First-principles data

## Si(111) surface with each topmost Si atom bonded to one H atom, etch step (*Si)2Si(OH)2 + H2O(g) → (*Si)Si(OH)3 + *SiH (H2O breaking the Si-Si back bond; once the site has reacted with 1 H2O), cell area 1.15 nm²
transition-state theory on rev-vdW-DF2//r2SCAN+rVV10 results
remark: r2SCAN+rVV10 missed its lab check on barriers
log₁₀[r(1 Torr, 25 °C)/s⁻¹] for reaction from the gas phase (r per free site): -13.7
log₁₀[r(1 Torr, 250 °C)/s⁻¹] for reaction from the gas phase (r per free site): -7.3
log₁₀[r(1 Torr, 600 °C)/s⁻¹] for reaction from the gas phase (r per free site): -3.8
decadic logarithm of the barrier-crossing rate constant in s⁻¹ from the adsorbed state at 25 °C: -10.2
decadic logarithm of the barrier-crossing rate constant in s⁻¹ from the adsorbed state at 250 °C: -1.0
decadic logarithm of the barrier-crossing rate constant in s⁻¹ from the adsorbed state at 600 °C: 3.8

## amorphous SiO2 surface with an OH density of 4.1 nm⁻², reaction O-H* + Si2Cl6 → O-Si(SiCl3)Cl2* + HCl (first ligand exchange; SiCl3 = trichlorosilyl), 1.45 nm² supercell
transition-state theory on HSE06-D3(BJ)//r2SCAN+rVV10 results
remark: r2SCAN+rVV10 missed its lab check on barriers; one patch of a glass that a learned potential made
log10 of the gas-surface reaction rate in s⁻¹ per free site at a reactant gas pressure of 1 Torr and 100 °C: -1.0
log10 of the gas-surface reaction rate in s⁻¹ per free site at a reactant gas pressure of 1 Torr and 200 °C: -1.0
log10 of the gas-surface reaction rate in s⁻¹ per free site at a reactant gas pressure of 1 Torr and 300 °C: -0.9
log10 of the gas-surface reaction rate in s⁻¹ per free site at a reactant gas pressure of 1 Torr and 400 °C: -0.8
log k (base 10, s⁻¹) referenced to the adsorbed state, T = 100 °C: -1.0
log k (base 10, s⁻¹) referenced to the adsorbed state, T = 200 °C: 1.6